First-principles data

compound  symmetry  case  theory  ionisation energy of the most stable surface (DD-RSH-CAM) [eV]  E_vac − E_CBM (DD-RSH-CAM) [eV]
lead iodide (PbI2)  #164  (0001) surface plane  DD-RSH-CAM, with the vacuum from r2SCAN+rVV10  6.60  3.43